Computed values

* reaction Ru(cymene)(chd)* → Ru(cyclo[C(C(CH3)2)CHCHC(CH3)CHCH])(chd)* + H* on Ru(0001) precovered with 3.8 NH per nm², 1.59 nm² cell, chd: 1,3-cyclohexadiene, cymene: p-cymene: RPBE//rev-vdW-DF2 (remark: the barrier may be too high, as the path starts above the reactants' lowest state; any barrier to entering the layer is left out) energy of the transition state relative to the gas-phase reactant 2.54 eV
* OH-terminated α-cristobalite SiO2(101) bearing 4.9 single Si–OH groups per square nanometer, surface O atom (bonded to H, and to F of the adsorbate; accepting an H bond from O, donating an H bond to O; 1.0 Å above the adsorbate-free surface's top heavy atom) beside reacted F2 (split into F (on Si) and FHO (with OH from the slab, with no bond to the surface)), at a coverage of 0.61/nm²: r2SCAN ΔSCF on r2SCAN+rVV10 geometries (remark: its lab check passed, but had no case like this; other products may be lower) initial-state part of the O 1s shift (relative to the substrate's own line) 2.09 eV
* a-InGaZnO4, Ga atom (with a share of the trapped electrons; neighbours O at 1.88, 1.89 and 1.90 Å; nearest metal Ga at 2.60 Å; 1.56 Å from the defect) at an O vacancy (charge 0; the missing O was bonded to 2 Ga and 1 Zn; nearest metals Ga at 1.6 Å, Ga at 1.6 Å, Zn at 2.0 Å, Zn at 3.8 Å and In at 3.8 Å): HSE06 on r2SCAN geometries (remark: such values missed their lab check; a learned potential made the glass) quadrupole coupling C_Q of ⁷¹Ga 14.0 MHz, field-gradient asymmetry η 0.31
* beta-silicon nitride, Li-on-Si substitution (LiSi): r2SCAN with HSE06 band edges (remark: a charge may not be stable; the carriers may be the host's own; the host's gap may be too narrow) transition level above valence band (+3/0) 0.23 eV, transition level below conduction band (+3/0) 5.53 eV
* gaseous 4-ClC6H4NH2, name: 4-chloroaniline: ωB97M-V without VV10//ωB97X-D3(BJ) dipole moment 3.20 D, mean static electronic polarizability 14.4 Å³
* supported Au_3 cluster on bare AlN(10-10), minimum-energy configuration found, non-reacted with the surface: r2SCAN+rVV10 (remark: this method missed its lab check) binding energy per atom against isolated adatoms (positive if bound) 0.61 eV, energy to detach one atom as an isolated adatom 0.59 eV, energy per atom relative to the bulk metal 0.78 eV, binding energy per atom against free atoms (positive if bound) 3.04 eV
* substitutional Bi on the Ba site at the 180° domain wall lying in the (100) plane of tetragonal BaTiO3, a, b lattice-matched to SrTiO3, defect charge +1 e, position (0, 0, 0) in fractions of the non-polar parent unit cell, 1 defect/65 Å² of domain wall, wall constrained to stay flat while moving: r2SCAN on r2SCAN+rVV10 geometries (remark: not checked against measurements; the defect partly reverses its neighbours; uncorrected for its images' field, which can attract the wall) barrier for the wall to step through the defect (easier direction) 0.151 eV, barrier for the wall to step through the defect (harder direction) 0.534 eV, highest overall climb for the wall to pass the defect (easier direction) 0.535 eV, highest overall climb for the wall to pass the defect (harder direction) 0.536 eV
* gaseous InMe2(OH), name: hydroxodimethylindium: ωB97M-V//ωB97X-D3(BJ) (remark: not checked against measurements) vertical ionization energy 9.66 eV, adiabatic ionization energy 8.67 eV, adiabatic electron affinity 0.40 eV, anion vertical detachment energy 1.21 eV
* gas-phase dissociation SnMe3(OPh) → SnMe3 + OPh: B2GP-PLYP-D3(BJ)//ωB97X-D3(BJ) (remark: not checked against measurements; spin-contaminated) bond dissociation energy at 0 K 3.17 eV
* bcc molybdenum, diffusion of the Mn(Mo)-Vac(Mo) complex, path: the lowest for long-range travel: r2SCAN meta-GGA (remark: a rival form or path lies close; the same calculation in PBEsol missed its lab check) lowest principal value of the saddle's elastic dipole less the ground state's orientation average (positive if it expands the crystal) -5.3 eV, middle principal value of the saddle's elastic dipole less the ground state's orientation average (positive if it expands the crystal) 0.2 eV, highest principal value of the saddle's elastic dipole less the ground state's orientation average (positive if it expands the crystal) 1.6 eV
* hydroxylated m-HfO2(001) (7.6 bridging OH nm⁻²), reaction O-H* + Si2Cl6 → O-Si(SiCl3)Cl2* + HCl (first ligand exchange; SiCl3 = trichlorosilyl), surface supercell of 1.06 nm²: HSE06-D3(BJ)//r2SCAN+rVV10 (remark: not checked against measurements) adsorption energy before reaction (negative if bound) -2.46 eV, reaction energy (from the separated reactants to the separated products, at the best site found) -2.17 eV
* an extra B atom in amorphous TaN, relaxed from the largest voids, mean over sites: RPBE on r2SCAN geometries (remark: not checked against measurements; a learned potential made the glass) solution energy (against bulk B) 0.58 eV